Computed values

## Sr2RuH6 [Fm-3m]
GGA-PBEsol results
remark: without LO-TO splitting
highest Γ-point phonon frequency: 1776 cm^-1